Calculated properties

Compound & Space group & System & Functional & Remark & Density of states within about 0.4 eV of the Fermi level [states/eV per atom] \\
\hline
zirconium titanium niobium nitride (ZrTi$_4$NbN$_6$) & P3m1, No. 156 & - & r2SCAN+D3(BJ)-ATM & - & 0.400 \\
Ag$_5$Al$_3$ intermetallic & R3m, No. 160 & silicon incorporated on the aluminum sublattice (site 1 of 3), 1/12 substitution & PBEsol & doubtful & 0.272 \\
Br$_4$F$_2$Rb$_2$Ta & C2/m, No. 12 & tellurium incorporated on the bromine sublattice (site 2 of 2), 1/16 substitution & PBEsol & - & 0.266 \\
In4AlAs3Sb2 & R3m & Se substituting for Sb (next to 4 In), 1 in 8 & PBEsol & - & 0.128 \\
A15 Nb$_3$Pt & Pm-3n, No. 223 & - & r²SCAN & - & 1.064 \\
PdAg8 & I4/mmm & - & optB86b-vdW & - & 0.262 \\
Ti$_2$Ni$_4$CdGa intermetallic & P4/mmm, No. 123 & aluminum incorporated on the gallium sublattice, 1/4 substitution & PBEsol & - & 0.952 \\
strontium ruthenium copper oxide (SrRuCuO$_5$) & C2/c, No. 15 & neutral copper-site vacancy, calculated in a cell of 32 atoms & r²SCAN & - & 0.591 \\
Lu$_2$Pt intermetallic & Pnma, No. 62 & (010)-oriented surface, d$_{slab}$ = 6.9 Å & HSEsol & - & 0.786 \\
NiGa$_5$ intermetallic & I4/mcm, No. 140 & copper incorporated on the nickel sublattice, 1/4 substitution & r²SCAN & doubtful & 0.213 \\
NbPt$_3$ intermetallic & I4/mmm, No. 139 & palladium incorporated on the platinum sublattice (site 1 of 2), 16.7% Pd-doped & AM05 & - & 0.515 \\
Hf$_2$Zr$_2$Al$_3$ intermetallic & Cmmm, No. 65 & neutral zirconium-site vacancy, calculated in a cell of 28 atoms & PBEsol & - & 0.702 \\